DFT results

uncovered W(110) vs. NH₂/NH-terminated amorphous Si₃N₄ (4.3 and 4.3 per nm² respectively), initial uptake of SiH3(NSi2H6) after the inhibitor aniline (100 Pa; a full layer wherever it stays), precursor partial pressure 10 Pa | transition-state theory on r2SCAN+rVV10 (no better than guessing on published processes) (remark: this method missed its lab check on sticking probabilities; first steps on ideal surfaces, not a film's selectivity; one patch of a glass that a learned potential made; the slab has a lower form; this approach missed its lab check on selectivity; uptake on Si3N4 may be too low; uptake on W(110) is rough) | log10 of the uptake rate on W(110) over that on Si3N4 (150 °C) 9.0 | log10 of the uptake rate on W(110) over that on Si3N4 (250 °C) 8.3 | log10 of the uptake rate on W(110) over that on Si3N4 (350 °C) 7.8